Formula  System  Theory  Remark  ¹¹⁵In isotropic hyperfine coupling constant [MHz]  Smallest-magnitude principal value of the ¹¹⁵In hyperfine tensor [MHz]  Principal hyperfine parameter A_ii of ¹¹⁵In (second largest in magnitude) [MHz]  ¹¹⁵In hyperfine coupling tensor principal component (largest in magnitude) [MHz]
underdense amorphous InGaZnO4 of density 5.24 g/cm³  In atom (neighbours O at 2.06, 2.10, 2.15 and 2.16 Å; nearest metal Zn at 2.91 Å; 1.86 Å from the defect) at an O vacancy with one H 3.8 Å away (charge 0; as H on metal; the missing O was bonded to 1 In and 2 Zn; the metals nearest to the vacant site are Zn at 1.8 Å, In at 1.9 Å, Zn at 2.1 Å, Zn at 2.5 Å and Zn at 3.2 Å)  HSE06 on r2SCAN geometries  not checked against measurements; a learned potential made the glass; this method's Ga and In couplings were 30 to 70% too small in two measured radicals; the isotropic part lacks core polarization; this form is never the stable one in HSE06  1049  993  1000  1155
amorphous In-Ga-Zn-O (In:Ga:Zn = 5:1:6)  In atom (neighbours O at 2.04, 2.08, 2.12, 2.25 and 2.25 Å; nearest metal Zn at 3.03 Å; 4.82 Å from the defect) at an O vacancy holding one H (charge 0; as H on metal; the missing O was bonded to 2 In and 2 Zn; nearest metals In at 1.6 Å, In at 2.1 Å, Zn at 2.3 Å, Zn at 3.1 Å and Zn at 3.5 Å)  HSE06 on r2SCAN geometries  not checked against measurements; a learned potential made the glass; it may ionize in a larger cell; this method's Ga and In couplings were 30 to 70% too small in two measured radicals; the isotropic part lacks core polarization; this form is never the stable one in HSE06  69.2  67.4  67.4  72.8
amorphous In-Ga-Zn-O (In:Ga:Zn = 2:3:1)  In atom (neighbours O at 2.09, 2.11, 2.16, 2.16 and 2.44 Å; nearest metal Ga at 3.24 Å; 2.3 Å from the defect) at an O vacancy with one H 3.4 Å away (charge 0; as H on metal; the missing O was bonded to 2 In and 2 Ga; the metals nearest to the vacant site are In at 2.2 Å, In at 2.3 Å, Zn at 2.4 Å, In at 2.7 Å and Ga at 3.2 Å)  LAK on r2SCAN geometries  not checked against measurements; a learned potential made the glass; the isotropic part lacks core polarization; this form is never the stable one in HSE06  1347  1321  1322  1398